an O vacancy near the interface of amorphous Al2O3 on amorphous In3GaZn2O8, 2.1 Å into the amorphous Al2O3 from interface 2, at a site bonded to 2 Al by HISS (remark: one site in one model; one charge is only metastable; not converged with the cell's size; a lower structure may be missing; the same calculation in HSE06 missed its lab check) => trap energy E_T − E_V for the +2/+1 transition, with respect to the a-In₃GaZn₂O₈ valence band 4.71 eV, trap energy E_T − E_V for the +2/0 transition, with respect to the a-In₃GaZn₂O₈ valence band 3.89 eV
an O vacancy with added N near the interface of amorphous HfO2 on amorphous In3GaZn2O8, 0.5 Å into the amorphous In3GaZn2O8 from interface 1 by TASK (remark: one site in one model; one charge is only metastable; the glass itself may hold the carrier; the same calculation in HSE06 missed its lab check) => trap energy E_T − E_V for the +1/0 transition, with respect to the a-In₃GaZn₂O₈ valence band -0.02 eV